First-principles data

Calculations on MnFe (space group P4/mmm) ([001] axis strained uniaxially by +2.4%) with DFT-PBEsol (remark: doubtful) yield a lowest optical phonon frequency at Γ (imaginary shown as negative) of 157.9 cm-1. Calculations on Co3Pt2Mn2 (space group I4/mmm) with PET-OMat-S (machine-learned potential) yield a lowest optical phonon frequency at Γ (imaginary shown as negative) of 69.65 cm-1.